DFT results

Formula  Symmetry  Case  Functional  Remark  Result
rhombohedral InGaO3  R-3  +2.25% shear strain between [1-100] and [11-20]  DFT-r2SCAN  doubtful  directionally averaged hole effective mass (harmonic mean) 1.594 m₀
trigonal Ag3ClBr2  P-3m1  -  DFT-PBE  doubtful  directionally averaged hole effective mass (harmonic mean) 0.619 m₀
orthorhombic PbMgSSe  Pmm2  -  DFT-PBEsol  doubtful  directionally averaged hole effective mass (harmonic mean) 0.501 m₀
TaNO  C2/m  +1.6% uniaxial strain along [100], other dimensions held  RPBE  doubtful  directionally averaged hole effective mass (harmonic mean) 1.188 m₀
orthorhombic BaSrZr2O6  Pmm2  +0.75% biaxial strain in the (001) plane  DFT-PBEsol  doubtful  directionally averaged hole effective mass (harmonic mean) 1.281 m₀
BiSbSeTe2  -  2D form, +1.5% biaxial strain in its plane  DFT-PBEsol  -  directionally averaged hole effective mass (harmonic mean) 0.511 m₀; strain energy E_s 3.035 meV atom⁻¹; average in-plane stress (tensile positive) 1.153 N/m
monoclinic B2NP  Cm  +1.5% biaxial strain in the (001) plane  DFT-PBE  -  directionally averaged hole effective mass (harmonic mean) 0.407 m₀
lanarkite-type Pb2MoO5  -  -2% uniaxial strain along [010]  LAK  -  directionally averaged hole effective mass (harmonic mean) 1.800 m₀
orthorhombic GaAl2PAs2  Imm2  on the lattice of InAl2PAs2  DFT-PBE  -  directionally averaged hole effective mass (harmonic mean) 0.175 m₀
Zr2S3Se  -  sheet  DFT-PBEsol  -  directionally averaged hole effective mass (harmonic mean) 0.209 m₀
monoclinic HgIn2As2Br2  C2  +1.12% shear strain between [001] and [010]  DFT-PBE  doubtful  directionally averaged hole effective mass (harmonic mean) 1.121 m₀
tetragonal Cs2BaSnBr2Cl4  I4/mmm  -  DFT-PBEsol  -  directionally averaged hole effective mass (harmonic mean) 0.527 m₀